First-principles data

According to DFT-r2SCAN, Cu3Au2 in Immm has an absorptive part ε2 of the interband dielectric function averaged from 800 to 2500 nm of 24.

According to DFT-r2SCAN, Sc8MgC5 in C2/m has an absorptive part ε2 of the interband dielectric function averaged from 800 to 2500 nm of 16.

At the DFT-r2SCAN level, La3RhIn2Al3 in P-62m shows an absorptive part ε2 of the interband dielectric function averaged from 800 to 2500 nm of 32.

At the DFT-r2SCAN level, TiVCr in I4mm shows an absorptive part ε2 of the interband dielectric function averaged from 800 to 2500 nm of 32.

According to DFT-r2SCAN, EuCu6P2 in P4/mmm has an absorptive part ε2 of the interband dielectric function averaged from 800 to 2500 nm of 32.

At the DFT-r2SCAN level, Ta3W in P2/m shows an absorptive part ε2 of the interband dielectric function averaged from 800 to 2500 nm of 22.

At the DFT-r2SCAN level, Y2Au2Si3 in Cmcm shows an absorptive part ε2 of the interband dielectric function averaged from 800 to 2500 nm of 29.

At the DFT-r2SCAN level, Zr4SiTe2 in I4/mcm shows an absorptive part ε2 of the interband dielectric function averaged from 800 to 2500 nm of 27.

At the DFT-r2SCAN level, LaPtH5 in C2/c shows an absorptive part ε2 of the interband dielectric function averaged from 800 to 2500 nm of 5.6.

According to DFT-r2SCAN, La2Pt3ZnSi4 in P-4m2 has an absorptive part ε2 of the interband dielectric function averaged from 800 to 2500 nm of 24.

At the DFT-r2SCAN level, MnFe6Ga in P-6m2 shows an absorptive part ε2 of the interband dielectric function averaged from 800 to 2500 nm of 44.

At the DFT-r2SCAN level, La3Ir3Ga in Cmcm shows an absorptive part ε2 of the interband dielectric function averaged from 800 to 2500 nm of 44.